C54 TiSi2(001) with one adsorbed Ru atom per cell, 157 Å² surface cell, with a the shortest axis and c the longest by DFT (r2SCAN) (remark: the bare face reconstructs in this cell) => mean length of the Si–Ru bonds joining the added atoms to the substrate 2.38 Å, mean length of the Ti–Ru bonds joining the added atoms to the substrate 2.81 Å